Within DFT-r2SCAN, an O atom (bonded to 2 In and 2 Zn; 3.95 Å from the defect) at an O vacancy (charge 0; the missing O was bonded to 3 In and 1 Zn; nearest metals In at 1.2 Å, In at 2.2 Å, In at 2.4 Å, Zn at 2.6 Å and In at 3.6 Å) in amorphous In-Zn oxide (In:Zn = 2:1) (remark: such values missed their lab check; a learned potential made the glass; it may ionize in a larger cell) is found to have a ¹⁷O C_Q of 3.37 MHz and a η_Q of 0.48.
An O atom (bonded to 2 In and 1 Ga at 1.80 to 2.15 Å) in amorphous In-Ga mixed oxide with a molar In-to-Ga ratio of 1:5 (undefected host, quenched structure no. 3) was studied in HSE06 on r2SCAN geometries (remark: such values missed their lab check; a learned potential made the glass), where its ¹⁷O C_Q equals 5.31 MHz.
An O atom (bonded to 2 In and 1 Ga; to 3 In and 1 Ga without the defect; 2.74 Å from the defect) at interstitial H (charge -1; as H on metal; nearest metals In at 1.8 Å, In at 1.9 Å, In at 2.9 Å, In at 3.0 Å and Ga at 3.7 Å) in amorphous In-Ga oxide (In:Ga = 2:1) was studied in DFT-r2SCAN (remark: such values missed their lab check; a learned potential made the glass; usually not the lowest form at this charge), where its ¹⁷O C_Q equals 5.64 MHz and its η_Q equals 0.55.